Computed values

A gallium atom occupying a tin lattice site in trigonal TiSnS<sub>2</sub>Se<sub>2</sub> (No. 156) (1 out of 4) was studied in PET-OMat-S (machine-learned potential) (remark: doubtful: it includes the strain energy of another functional's geometry), where its energy of substitution equals 0.4 eV.

Within LDA, Al substituting for Ge (site 2 of 5) in Ge5Si3 (P3m1) (1 in 20) is found to have an energy of substitution of 0.4 eV.

Within LDA, N substituting for O (3-fold site) in gamma-HMnO2 (P21/c) (1 in 16) (remark: doubtful: it includes the strain energy of another functional's geometry) is found to have an energy of substitution of 2.6 eV.

Within PET-OMat-S (machine-learned potential), a bismuth atom occupying a tantalum lattice site in trigonal TaNbS<sub>3</sub>Se (No. 156) (1 out of 4) (remark: doubtful: it includes the strain energy of another functional's geometry) is found to have an energy of substitution of 4.4 eV.

I substituting for Se in β-GaSe (P63/mmc) (under +2.4% of biaxial strain in the (0001) plane, 1 in 16) was studied in PBE+D3(BJ) (remark: doubtful), where its energy of substitution equals 0.9 eV.

Within PBEsol, a carbon atom occupying a nitrogen lattice site (next to 3 Sc and 3 Y) in monoclinic Y<sub>2</sub>Sc<sub>3</sub>N<sub>5</sub> (yttrium scandium nitride) (No. 12) (1 out of 15) (remark: doubtful) is found to have an energy of substitution of 4.1 eV.

A phosphorus atom occupying a silicon lattice site (site 2 of 9) in monoclinic GeSi<sub>3</sub> (No. 6) (1 out of 18) was studied in LDA (remark: doubtful: it includes the strain energy of another functional's geometry), where its energy of substitution equals 0.2 eV.

Within PBE, a zirconium atom occupying a vanadium lattice site in tetragonal LaVO<sub>4</sub> (1 out of 6) (remark: doubtful) is found to have an energy of substitution of 1.4 eV.

Within LDA, a copper atom occupying a magnesium lattice site in tetragonal MgSc<sub>2</sub>Se<sub>4</sub> (magnesium scandium selenide) (No. 141) (1 out of 4) is found to have an energy of substitution of 2.4 eV.

Within PBE, a phosphorus atom occupying a carbon lattice site (site 4 of 4) in monoclinic ZrTa<sub>6</sub>C<sub>7</sub> (zirconium tantalum carbide) (No. 12) (1 out of 21) is found to have an energy of substitution of 1.4 eV.

Within PET-OMat-S (machine-learned potential), a zinc atom occupying an indium lattice site in hexagonal CuInS<sub>2</sub> (copper indium sulfide) (No. 194) (1 out of 8) is found to have an energy of substitution of 0.8 eV.

A calcium atom occupying a sodium lattice site in rhombohedral NaCrSe<sub>2</sub> (sodium chromium selenide) (No. 166) (1 out of 7) was studied in r2SCAN, where its energy of substitution equals -1.0 eV.